DFT results

When Rh on the Zr site in m-ZrO₂ (N↑ − N↓ equivalent to 1 μB at q = -2 and 0 μB at q = -3) is calculated with HSE06 (remark: one charge is never the lowest (negative U); such barriers missed their lab check, and real ones can be far lower), the classical activation energy for electron capture at charge -2, from the CC diagram is 0.06 eV and the Marcus barrier for electron capture in charge state -2 is 0.04 eV.
When an In atom (bonded to 5 O at 2.07 to 2.21 Å) in amorphous mixed oxide of indium, gallium and zinc in the atomic proportions 3:1:2 (quenched structure 1, no defects) is calculated with HSE06 on r2SCAN geometries (remark: such values missed their lab check, which had only other elements; a learned potential made the glass), the ¹¹⁵In C_Q is -145 MHz.